Relaxed structures from a DFT study of randomly placed Re atoms on Ti sites in TiSi2 (Fddd); 11.9 per 100 lattice sites, or 36% of the Ti sites

They can include metastable forms, forms that only their symmetry keeps from distorting, and reference structures, such as a clean host or a free molecule. Many lattices were held, and may come from another functional. Learned potentials proposed many of the starting structures, and made any amorphous part.

A periodic cell (25 Re, 140 Si and 45 Ti atoms), relaxed in PBEsol with the lattice free:
210
Lattice="-4.6287 -12.1747 4.2823 4.6185 4.0543 12.8246 -11.5596 8.1105 4.2792" pbc="T T T"
Si -1.171 -3.295 2.147
Ti -3.469 -2.022 2.182
Si -1.143 -0.751 2.165
Si -3.465 0.705 2.152
Ti -6.936 4.079 4.248
Si -4.638 -10.865 4.26
Re -4.598 -8.146 4.263
Si -2.316 -6.838 4.285
Si -4.603 -5.339 4.27
Re -6.909 -4.134 4.276
Ti -2.335 -4.042 4.284
Si -4.626 -2.797 4.289
Si -6.925 -1.258 4.299
Si -2.327 -1.332 4.309
Ti -4.621 0.025 4.296
Re 0.085 0.032 4.25
Si -6.935 1.225 4.289
Si -2.319 1.344 4.261
Si -9.21 2.772 4.268
Si -4.654 2.791 4.298
Si -9.235 5.372 4.281
Ti -5.777 -10.149 6.391
Si -8.092 -8.867 6.389
Si -3.505 -8.856 6.423
Si -10.382 -7.374 6.392
Si -5.817 -7.365 6.392
Ti -8.083 -6.088 6.407
Re -3.555 -6.112 6.434
Si -10.386 -4.832 6.394
Si -5.813 -4.82 6.443
Si -1.157 -4.756 6.398
Si -3.468 -3.353 6.433
Si -8.105 -3.343 6.406
Ti -10.406 -2.034 6.407
Re -5.783 -2.029 6.428
Ti -1.142 -2.036 6.427
Si -12.714 -0.782 6.411
Si -8.089 -0.723 6.431
Si -3.444 -0.698 6.431
Si -10.428 0.714 6.421
Si -5.757 0.736 6.429
Si -1.151 0.745 6.4
Ti -12.739 2.023 6.431
Ti -3.444 2.018 6.404
Re 1.178 2.009 6.391
Re -8.073 2.074 6.411
Si -10.427 3.31 6.444
Si -5.762 3.32 6.399
Si -1.17 3.329 6.44
Si -8.098 4.777 6.393
Si -3.465 4.774 6.409
Ti -10.371 6.069 6.443
Re -5.789 6.06 6.359
Si -8.122 7.38 6.41
Si -4.608 -9.389 8.539
Re -6.944 -8.155 8.54
Si -9.266 -6.841 8.507
Si -2.336 -5.355 8.541
Si -11.54 -5.329 8.528
Re -13.848 -4.066 8.535
Si -11.546 -2.778 8.543
Si -2.313 -2.727 8.549
Si -13.849 -1.285 8.531
Si -9.248 -1.292 8.548
Ti -2.271 0.015 8.547
Ti -9.232 4.1 8.526
Re -4.648 4.094 8.541
Si -6.949 5.33 8.525
Si -9.244 6.83 8.542
Ti -2.361 -8.097 8.579
Si -4.619 -6.852 8.601
Si -6.95 -5.315 8.556
Ti -9.259 -4.056 8.553
Ti -4.643 -4.054 8.569
Si -6.939 -2.787 8.558
Si -4.631 -1.29 8.561
Si 0.034 -1.256 8.573
Ti -11.587 0.03 8.557
Ti -6.948 0.013 8.567
Si -9.258 1.276 8.554
Si -4.63 1.292 8.554
Si 0.019 1.264 8.566
Si -11.572 2.741 8.554
Si -2.309 2.718 8.56
Si -6.958 2.777 8.57
Si 2.313 2.758 8.561
Re -0.03 4.05 8.587
Si -11.566 5.385 8.56
Si -2.311 5.379 8.598
Re -8.087 6.093 10.646
Si -3.472 -7.395 10.73
Re -5.841 -6.122 10.696
Ti -1.17 -6.118 10.692
Si -8.119 -4.766 10.683
Si -3.47 -4.778 10.697
Si -15.043 -3.299 10.653
Si -10.418 -3.297 10.699
Si -5.797 -3.332 10.701
Si -1.146 -3.345 10.671
Ti -8.142 -2.054 10.689
Re -12.77 -2.005 10.696
Ti -3.455 -2.037 10.693
Re 1.221 -2.016 10.695
Si -10.408 -0.728 10.666
Si -5.797 -0.701 10.7
Si -1.161 -0.733 10.707
Si -12.725 0.699 10.712
Si -3.471 0.73 10.702
Si -8.12 0.758 10.711
Si 1.141 0.765 10.709
Ti -10.422 2.044 10.686
Ti -5.804 2.021 10.691
Ti -1.165 2.058 10.697
Si -8.114 3.324 10.691
Si -3.473 3.318 10.679
Si 1.141 3.294 10.704
Si -10.413 4.796 10.679
Si -5.773 4.813 10.713
Si -1.166 4.835 10.716
Ti -3.487 6.111 10.698
Si -10.418 7.38 10.72
Si -5.779 7.361 10.683
Si -8.049 8.845 10.724
Si -2.318 -6.804 12.843
Si -9.256 -5.373 12.819
Si 0 -5.376 12.811
Si -4.638 -5.337 12.818
Ti -6.981 -4.068 12.821
Ti -2.298 -4.063 12.811
Re -11.626 -4.025 12.823
Si -4.636 -2.78 12.82
Si -0.012 -2.779 12.803
Si -13.872 -2.744 12.845
Si -9.27 -2.734 12.845
Si -6.947 -1.328 12.812
Si -2.315 -1.319 12.835
Re -9.314 -0.05 12.821
Ti -4.637 -0.014 12.841
Si -11.588 1.323 12.826
Si -6.942 1.308 12.838
Si -2.338 1.315 12.833
Si 2.278 1.338 12.845
Si -9.266 2.793 12.816
Si -4.635 2.763 12.829
Ti -6.96 4.03 12.837
Ti -2.326 4.046 12.84
Ti -11.554 4.054 12.799
Si -9.235 5.325 12.817
Si -2.311 6.791 12.83
Si -6.95 6.855 12.839
Ti -4.635 8.097 12.831
Si -11.611 -1.3 12.851
Re -0.008 0.007 12.857
Si -0.017 2.779 12.852
Ti 2.308 4.079 12.853
Si -4.636 5.311 12.855
Si -0.016 5.323 12.852
Ti -9.231 8.121 12.862
Si -6.93 9.364 12.855
Si 1.159 -3.284 14.943
Ti -5.784 -2.025 14.941
Ti -8.096 2.054 14.948
Si -8.102 4.773 14.946
Si -1.175 -7.432 14.958
Ti -3.483 -6.096 14.981
Si -5.784 -4.837 14.954
Si -1.159 -4.816 14.964
Si -8.1 -3.334 14.971
Si -3.453 -3.323 14.951
Ti -1.138 -2.08 14.955
Ti -10.412 -2.023 15.002
Si -8.107 -0.777 14.96
Si -3.47 -0.76 14.969
Si 1.145 -0.788 14.972
Si -12.707 -0.738 14.981
Si -5.79 0.723 14.965
Si -10.406 0.753 14.959
Si -1.161 0.773 14.967
Ti -3.469 2.012 14.987
Si -10.404 3.292 14.956
Si -5.79 3.321 14.977
Si -1.166 3.273 14.993
Si -3.478 4.729 14.984
Re -5.808 6.053 15.005
Re -1.165 6.084 15.022
Si -8.083 7.394 14.978
Si -3.467 7.385 14.956
Si -5.782 8.853 14.989
Ti -8.113 10.122 14.988
Si -2.336 -5.406 17.096
Re -4.601 -4.042 17.065
Si -6.952 -2.755 17.086
Si -2.314 -2.744 17.081
Si -4.63 -1.358 17.086
Si -9.251 -1.326 17.126
Ti -11.559 -0.021 17.107
Re -6.937 -0.028 17.105
Si -9.244 1.273 17.084
Si -4.612 1.311 17.102
Si -6.924 2.723 17.101
Re -9.218 4.04 17.104
Ti -4.607 4.015 17.128
Si -6.915 5.323 17.127
Si -9.265 6.79 17.129
Re -6.944 8.086 17.148
Si -6.953 10.863 17.123
Si -8.091 0.786 19.22
Ti -10.392 1.981 19.22
Ti -8.077 -2.111 19.255
Si -10.41 -0.79 19.256

A periodic cell (25 Re, 140 Si and 45 Ti atoms), relaxed in PBEsol with the lattice free:
210
Lattice="-11.5634 -4.0508 -0.001 2.3202 -12.1717 8.5483 -2.3146 8.1109 12.8158" pbc="T T T"
Ti -10.38 -6.125 2.123
Si -10.399 -3.339 2.133
Si -5.754 -3.296 2.121
Si -1.15 -3.311 2.148
Ti -8.057 -2.062 2.121
Ti -3.461 -2.019 2.117
Si -5.773 -0.751 2.13
Si -1.145 -0.743 2.134
Si -8.064 -4.776 2.153
Ti -9.209 -8.142 4.242
Si -6.921 -6.86 4.235
Si -2.298 -6.802 4.309
Si 0.005 -5.377 4.255
Si -9.219 -5.333 4.282
Si -4.632 -5.321 4.292
Ti -11.534 -4.075 4.294
Ti -6.893 -4.055 4.284
Re -2.341 -4.062 4.283
Si -9.232 -2.766 4.273
Si -4.628 -2.751 4.272
Si 0.029 -2.737 4.27
Si -11.561 -1.302 4.272
Si -6.947 -1.297 4.267
Si -2.306 -1.294 4.278
Ti -4.634 -0.002 4.288
Si -2.309 1.308 4.272
Si -8.081 -11.461 6.409
Ti -10.423 -10.123 6.396
Re -5.761 -10.123 6.414
Ti -1.198 -10.135 6.431
Si -8.102 -8.81 6.41
Si -3.458 -8.827 6.42
Si 1.146 -8.812 6.443
Si -10.398 -7.391 6.393
Si -5.743 -7.399 6.431
Si -1.161 -7.392 6.446
Re -7.961 -6.137 6.354
Re -3.493 -6.086 6.422
Si -10.399 -4.759 6.419
Si -5.76 -4.77 6.388
Si -1.15 -4.79 6.403
Si -8.1 -3.307 6.407
Si -3.465 -3.276 6.424
Ti -10.406 -2.022 6.419
Ti -5.771 -2.037 6.421
Ti -1.136 -2.025 6.432
Si -3.46 -0.78 6.416
Si -8.1 -0.729 6.397
Si -10.44 0.721 6.387
Si -5.783 0.698 6.41
Si -1.14 0.755 6.416
Ti -3.455 2.045 6.415
Si -1.155 3.289 6.405
Si -9.252 -14.962 8.545
Si -2.292 -13.495 8.543
Re -4.624 -12.229 8.537
Ti 0.009 -12.174 8.542
Ti -9.22 -12.136 8.539
Si -6.932 -10.877 8.535
Si -9.253 -9.372 8.542
Si -4.635 -9.34 8.546
Si -9.236 -6.807 8.526
Si -11.531 -5.379 8.54
Si -6.957 -5.369 8.528
Si -2.324 -5.346 8.534
Re -4.667 -4.063 8.54
Ti -0.019 -4.02 8.53
Si -11.56 -2.714 8.54
Si -6.936 -2.74 8.534
Si -9.234 -1.278 8.533
Si -4.629 -1.302 8.546
Re -2.28 -0.009 8.548
Si -9.251 1.309 8.544
Si -4.632 1.283 8.508
Si -6.944 2.817 8.518
Si -2.316 2.754 8.539
Ti -4.617 4.048 8.504
Si -6.933 -13.456 8.572
Si -2.308 -10.835 8.589
Si 0.004 -9.43 8.567
Ti -6.946 -8.082 8.558
Ti -2.365 -8.116 8.564
Si -4.638 -6.829 8.567
Si -0.005 -6.779 8.562
Re -9.214 -4.076 8.592
Si -2.308 -2.746 8.554
Re -11.556 0.015 8.566
Ti -6.926 -0.046 8.559
Ti -8.084 -2.004 10.649
Si -8.11 0.756 10.642
Re -5.75 1.978 10.622
Si -5.798 4.808 10.638
Si -8.081 -12.888 10.682
Si -1.158 -11.463 10.698
Si -5.776 -11.411 10.677
Ti -8.08 -10.133 10.656
Ti -3.507 -10.121 10.694
Ti 1.168 -10.142 10.677
Si -10.41 -8.858 10.677
Si -5.787 -8.885 10.668
Si -1.16 -8.807 10.689
Si -8.12 -7.393 10.66
Si -3.479 -7.4 10.694
Si 1.155 -7.372 10.68
Re -10.42 -6.056 10.699
Re -5.88 -6.073 10.685
Ti -1.179 -6.043 10.681
Si -8.112 -4.787 10.702
Si -3.476 -4.794 10.673
Si -1.162 -3.365 10.69
Si -10.415 -3.274 10.675
Si -5.808 -3.335 10.662
Re -3.515 -2.017 10.715
Si -10.399 -0.775 10.677
Si -5.775 -0.711 10.681
Si -1.155 -0.691 10.708
Si -12.682 0.74 10.687
Si -3.437 0.724 10.692
Ti -1.144 2.042 10.691
Ti -10.382 2.073 10.682
Si -8.102 3.304 10.686
Si -3.45 3.32 10.652
Re -3.487 6.053 10.657
Ti -6.946 -12.162 12.831
Si -9.246 -10.891 12.808
Si -4.628 -10.918 12.834
Si -6.942 -9.4 12.803
Si -2.308 -9.447 12.808
Re -9.182 -8.088 12.798
Ti -4.649 -8.11 12.82
Ti 0.012 -8.126 12.818
Si -6.927 -6.832 12.831
Si -2.316 -6.795 12.806
Si 0 -5.355 12.825
Si -4.625 -5.323 12.805
Ti -2.328 -4.073 12.814
Ti -11.582 -4.035 12.822
Re -6.954 -4.036 12.802
Si -9.269 -2.759 12.806
Si -4.601 -2.785 12.833
Si -0.037 -2.75 12.818
Si -11.575 -1.331 12.827
Si -6.929 -1.31 12.803
Si -2.317 -1.281 12.833
Re -9.193 0.003 12.768
Ti -4.644 -0.021 12.844
Si -2.321 1.237 12.846
Si -11.564 1.314 12.793
Si -6.89 1.298 12.8
Si -9.233 2.714 12.836
Si -4.604 2.786 12.773
Ti -11.529 4.015 12.818
Re -6.867 4.043 12.791
Ti -2.321 4.024 12.787
Si -4.592 5.33 12.829
Si -9.246 5.383 12.805
Si -2.298 6.848 12.812
Si -9.285 -5.345 12.855
Si -3.467 -8.83 14.926
Si -10.4 -7.354 14.946
Si -1.154 -7.412 14.923
Ti -3.492 -6.092 14.938
Si -8.083 -3.273 14.943
Ti -5.789 -1.983 14.93
Si -8.087 -0.765 14.939
Si -12.723 -0.716 14.939
Si -10.398 0.715 14.927
Si -5.798 0.719 14.948
Re -3.556 2.019 14.928
Re -10.411 -10.119 14.958
Re -5.846 -10.116 14.952
Si -8.121 -8.801 14.972
Si -5.796 -7.34 14.96
Ti -8.09 -6.055 14.976
Si -10.414 -4.802 14.973
Si -5.781 -4.811 14.965
Si -1.166 -4.759 14.952
Si -3.491 -3.308 14.971
Ti -1.157 -2.063 14.979
Ti -10.375 -2.04 14.961
Si -3.472 -0.754 14.979
Si -1.142 0.663 14.992
Re -8.018 2.041 14.969
Si -5.769 3.334 14.953
Si -9.263 -9.374 17.101
Ti -6.937 -8.103 17.109
Si -9.265 -6.842 17.095
Si -4.619 -6.836 17.081
Si 0 -6.837 17.053
Si -6.95 -5.353 17.106
Si -2.298 -5.366 17.061
Si -11.562 -5.346 17.121
Ti -9.232 -4.061 17.078
Ti -0.005 -4.049 17.09
Si -11.551 -2.76 17.096
Si -6.97 -2.782 17.077
Si -2.302 -2.744 17.13
Si -9.24 -1.298 17.086
Si -4.634 -1.315 17.108
Re -6.922 0.011 17.08
Ti -2.345 -0.015 17.134
Re -4.661 -4.049 17.157
Si -10.385 -8.842 19.22
Si -8.07 -7.399 19.237
Ti -5.762 -6.101 19.214
Si -8.067 -4.792 19.213
Si -3.475 -4.809 19.241
Si -1.169 -3.352 19.234
Re -10.371 -6.069 19.255
Si -5.783 -3.27 19.268

A periodic cell (25 Re, 140 Si and 45 Ti atoms), relaxed in PBEsol with the lattice free:
210
Lattice="-11.5629 -0.0019 -4.2799 -2.3097 -12.1667 8.5466 -2.3072 8.1166 12.8283" pbc="T T T"
Si -8.08 -0.753 -2.16
Re -10.342 -2.047 -2.112
Si -10.392 0.776 -2.142
Si -11.553 -5.319 0.007
Ti -9.224 -4.067 -0.007
Si -11.547 -2.809 0.002
Si -6.928 -2.745 -0.008
Si -9.263 -1.279 0.023
Si -4.602 -1.308 0.001
Ti -11.545 0.007 0.015
Re -6.942 -0.02 -0.024
Ti -2.295 0.001 0.043
Si -9.259 1.269 -0.028
Si -12.715 -7.397 2.121
Re -10.362 -6.143 2.089
Si -8.076 -4.797 2.135
Si -10.399 -3.297 2.142
Si -5.761 -3.306 2.133
Ti -8.092 -2.072 2.12
Ti -12.691 -2.002 2.132
Ti -3.462 -2 2.13
Si -10.398 -0.764 2.148
Si -5.769 -0.789 2.123
Si -12.706 0.704 2.143
Si -8.087 0.697 2.144
Re -10.378 2.029 2.104
Si -12.726 3.365 2.129
Si -12.72 -4.775 2.152
Si -1.149 -0.706 2.174
Si -3.478 0.738 2.162
Re -5.78 2.08 2.152
Si -9.237 -5.317 4.25
Si -9.249 2.802 4.248
Si -11.56 -9.379 4.269
Ti -9.236 -8.168 4.273
Si -6.939 -6.873 4.308
Si -11.55 -6.837 4.256
Si -4.623 -5.38 4.285
Re -11.518 -4.068 4.291
Ti -6.953 -4.073 4.251
Ti -2.279 -4.062 4.276
Si -9.234 -2.756 4.283
Si -4.618 -2.755 4.262
Si -11.548 -1.287 4.282
Si -6.93 -1.295 4.253
Si -2.31 -1.325 4.289
Ti -9.224 0.009 4.277
Ti -4.634 -0.025 4.269
Si -11.559 1.301 4.268
Si -6.924 1.262 4.256
Si -2.303 1.302 4.303
Si -4.634 2.822 4.283
Ti -6.949 4.021 4.294
Ti -11.574 4.109 4.266
Si -8.109 -11.423 6.407
Re -5.74 -10.228 6.405
Ti -10.379 -10.105 6.422
Si -12.72 -8.855 6.39
Si -8.106 -8.856 6.42
Si -3.472 -8.826 6.408
Si -10.41 -7.378 6.382
Si -5.759 -7.365 6.435
Ti -12.679 -6.085 6.424
Re -8.137 -6.056 6.388
Ti -3.471 -6.103 6.446
Si -10.416 -4.815 6.433
Si -5.794 -4.749 6.392
Si -12.718 -3.299 6.379
Si -8.11 -3.291 6.423
Si -3.459 -3.348 6.411
Ti -10.391 -1.983 6.42
Ti -5.809 -2.036 6.405
Si -8.081 -0.757 6.42
Si -12.701 -0.705 6.407
Si -3.471 -0.705 6.408
Si -5.79 0.742 6.39
Si -10.382 0.759 6.404
Re -3.494 2.037 6.437
Ti -12.714 2.053 6.431
Ti -8.078 2.058 6.379
Si -10.398 3.319 6.401
Si -5.791 3.333 6.419
Si -12.719 4.796 6.416
Si -8.145 4.801 6.388
Si -13.894 -9.377 8.535
Si -4.607 -9.405 8.546
Ti -11.521 -8.124 8.521
Re -6.971 -8.115 8.527
Ti -2.309 -8.1 8.528
Si -13.873 -6.803 8.532
Si -9.27 -6.833 8.517
Si -6.941 -5.349 8.527
Ti -4.661 -4.05 8.543
Si -11.565 -2.761 8.525
Si -2.317 -2.733 8.523
Si -13.872 -1.292 8.516
Si -4.604 -1.305 8.524
Re -6.904 0.047 8.538
Ti -2.306 0.002 8.545
Si -9.239 1.305 8.534
Si -6.915 2.748 8.543
Ti -13.869 4.04 8.548
Si -11.586 5.367 8.528
Si -9.249 6.773 8.534
Si -6.899 -10.851 8.577
Si -2.314 -10.883 8.562
Si -9.255 -9.411 8.551
Si -4.63 -6.782 8.574
Si -2.299 -5.371 8.57
Si -11.58 -5.334 8.553
Ti -13.868 -4.051 8.552
Re -9.294 -4.028 8.579
Si -6.939 -2.743 8.558
Si -9.253 -1.301 8.55
Ti -11.53 -0.001 8.56
Si -13.849 1.305 8.554
Si -4.594 1.274 8.566
Si -11.556 2.761 8.558
Si -2.297 2.793 8.554
Ti -4.64 4.036 8.581
Re -9.232 4.086 8.58
Si -6.906 5.334 8.565
Si -2.336 5.327 8.555
Si -13.869 6.852 8.588
Si -12.734 -7.405 10.647
Si -5.748 -0.746 10.648
Ti -3.472 -10.147 10.671
Si -10.389 -8.81 10.672
Si -5.771 -8.837 10.684
Si -8.058 -7.372 10.686
Si -3.468 -7.396 10.689
Re -10.368 -6.105 10.663
Ti -5.833 -6.049 10.686
Si -12.731 -4.769 10.684
Si -8.086 -4.826 10.667
Si -3.455 -4.76 10.675
Si -10.396 -3.344 10.706
Si -5.779 -3.325 10.678
Re -12.723 -2.025 10.68
Re -8.073 -1.982 10.72
Ti -3.476 -2.031 10.663
Si -10.372 -0.693 10.67
Si -12.71 0.715 10.677
Si -8.065 0.773 10.681
Si -3.461 0.754 10.696
Ti -10.366 2.04 10.692
Ti -5.78 2.064 10.679
Si -8.07 3.266 10.687
Si -3.473 3.312 10.704
Si -12.692 3.362 10.687
Si -10.366 4.802 10.7
Si -5.796 4.798 10.687
Ti -8.083 6.141 10.669
Re -3.476 6.135 10.722
Si -5.786 7.411 10.717
Ti -4.657 -8.097 12.826
Si -6.96 -6.851 12.834
Si -11.548 -6.838 12.793
Si -13.885 -5.35 12.795
Si -4.63 -5.364 12.811
Si -9.252 -5.326 12.816
Ti -6.964 -4.086 12.789
Ti -11.569 -4.034 12.839
Si -13.873 -2.771 12.828
Si -9.248 -2.821 12.82
Si -4.639 -2.78 12.803
Si -11.576 -1.297 12.841
Si -6.938 -1.29 12.814
Ti -13.889 -0.007 12.789
Re -9.248 0.011 12.823
Re -4.659 -0.026 12.807
Si -11.576 1.273 12.793
Si -6.926 1.318 12.823
Si -9.254 2.734 12.83
Si -4.598 2.763 12.826
Re -6.918 4.045 12.809
Si -4.588 5.355 12.848
Ti -12.738 -6.051 14.912
Si -15.005 -4.764 14.927
Si -5.769 -4.794 14.928
Si -3.488 -3.327 14.923
Re -5.829 -2.027 14.926
Si -5.776 -7.352 14.974
Re -8.086 -6.057 14.991
Ti -3.477 -6.08 14.958
Si -10.419 -4.79 14.959
Si -12.723 -3.32 14.982
Si -8.111 -3.323 14.951
Ti -10.409 -2.061 14.97
Re -15.018 -2.037 14.977
Si -8.12 -0.756 14.99
Si -12.708 -0.706 14.966
Si -3.51 -0.703 14.968
Si -10.374 0.721 14.981
Si -5.798 0.766 14.963
Ti -8.085 2.008 14.979
Ti -3.456 2.026 14.965
Si -5.771 3.289 14.975
Si -3.466 4.759 14.97
Si -6.953 -5.311 17.119
Re -13.882 -4.115 17.099
Ti -9.228 -4.076 17.117
Re -4.65 -3.996 17.053
Si -6.953 -2.768 17.077
Si -11.561 -2.732 17.117
Si -9.24 -1.266 17.131
Si -4.636 -1.308 17.098
Ti -6.942 0.005 17.117
Si -4.626 1.29 17.101
Si -5.749 -3.363 19.264
